compound  system  method  remark  result
originally adsorbate-free Si(111) in the (2×2) adatom/rest-atom reconstruction, with 10.4 F nm⁻² added by adsorption  reaction HF(g) → F(surface) + 1/2 H2(g), cell area 1.53 nm²  RPBE//r2SCAN+rVV10  r2SCAN+rVV10 missed its lab check on metals; a rebuilt layer, which a real surface needn't reach  mean reaction energy between zero coverage and this coverage -1.51 eV
Br-covered GaAs(110) at a coverage of 4.4 Br atoms/nm², starting from the clean surface  reaction HBr(g) → Br(surface) + 1/2 H2(g), cell area 1.35 nm²  HSE06//r2SCAN+rVV10  r2SCAN+rVV10 missed its lab check on metals; a rebuilt layer, which a real surface needn't reach  mean reaction energy between zero coverage and this coverage -0.88 eV
GaN (10-10) slab with every top Ga bonded to one OH and every top N to one H, plus 4.1 adsorbed HF per nm²  reaction HF(g) → HF(surface, split or whole), cell area 0.99 nm²  r2SCAN+rVV10  not checked against measurements; a rebuilt layer, which a real surface needn't reach  mean reaction energy between zero coverage and this coverage -1.26 eV; coverage-averaged reaction energy, 2.0 nm⁻² → this coverage -1.37 eV
initially bare Au(111), after adsorbing 27.5 O per nm²  reaction 1/2 O2(g) → O(surface), 0.87 nm² cell  rev-vdW-DF2//r2SCAN+rVV10  r2SCAN+rVV10 missed its lab check; a rebuilt layer, which a real surface needn't reach  mean reaction energy between zero coverage and this coverage -0.13 eV; coverage-averaged reaction energy, 20.6 nm⁻² → this coverage -0.02 eV
initially clean Ag(111) after adsorption of 6.9 S atoms per nm²  reaction 1/2 S2(g) → S(surface), cell area 0.86 nm²  r2SCAN+rVV10  this method missed its lab check; a rebuilt layer, which a real surface needn't reach  mean reaction energy between zero coverage and this coverage -1.34 eV; coverage-averaged reaction energy, 4.6 nm⁻² → this coverage -1.24 eV
(110) surface of rutile SnO2, bare before adsorption, with 9.3 H per square nanometre  reaction 1/2 H2(g) → H(surface), cell area 1.29 nm²  rev-vdW-DF2//r2SCAN+rVV10  not checked against measurements; a rebuilt layer, which a real surface needn't reach; sensitive to the slab's thickness  mean reaction energy between zero coverage and this coverage -0.66 eV; coverage-averaged reaction energy, 6.2 nm⁻² → this coverage -0.36 eV
initially clean amorphous InGaZnO4 after adsorption of 3.4 HF/nm²  reaction HF(g) → HF(surface, split or whole), cell area 1.16 nm²  HSE06//r2SCAN+rVV10  not checked against measurements; a rebuilt layer, which a real surface needn't reach; one patch of a glass that a learned potential made  mean reaction energy between zero coverage and this coverage -1.69 eV; coverage-averaged reaction energy, 1.7 nm⁻² → this coverage -1.75 eV
α-MoO3(010) (initially bare) after replacement of 3.1 O/nm² with 2 F per O  reaction O(surface) + 2 HF(g) → 2 F(surface) + H2O(g), cell area 1.29 nm²  RPBE//r2SCAN+rVV10  not checked against measurements; the slab may be too thin  coverage-averaged reaction energy, 1.5 nm⁻² → this coverage -0.72 eV
initially clean Ir(100) after adsorption of 0.9 Cl atoms per nm²  reaction Cl(g) → Cl(surface), cell area 1.18 nm²  r2SCAN+rVV10  this method missed its lab check  mean reaction energy between zero coverage and this coverage -3.66 eV
initially bare Mo(100), after adsorbing 10.1 Br per nm²  reaction HBr(g) → Br(surface) + 1/2 H2(g), 0.79 nm² cell  RPBE//r2SCAN+rVV10  r2SCAN+rVV10 missed its lab check; r2SCAN+rVV10's magnetism here may be an artefact  mean reaction energy between zero coverage and this coverage -1.32 eV
rearranged form of bare monoclinic ZrO2(001), after replacing 11.2 O per nm² by S  reaction O(surface) + 1/2 S2(g) → S(surface) + 1/2 O2(g), cell area 1.07 nm²  r2SCAN+rVV10  not checked against measurements; a rebuilt layer, which a real surface needn't reach  mean reaction energy between zero coverage and this coverage 1.95 eV
α-Al2O3(1-102) (initially bare) after replacement of 8.2 O/nm² with 2 F per O  reaction O(surface) + F2(g) → 2 F(surface) + 1/2 O2(g), cell area 1.22 nm²  RPBE//r2SCAN+rVV10  not checked against measurements; a rebuilt layer, which a real surface needn't reach  mean reaction energy between zero coverage and this coverage -4.83 eV